Computed values

Calculations on Sr2Y (R-3m) with PET-MAD-S 1.6 (machine-learned potential) yield a volume per atom of 44.2 Å³/atom. Calculations on GeSi3 (P3m1) ((0001)-plane biaxial strain: -2.4%) with Tersoff (force field) yield a volume per atom of 19.9 Å³/atom.